- trigonal HfSSe in #156, two-dimensional structure, 1-layer slab: PBE+D3(BJ) ionization potential 5.7 eV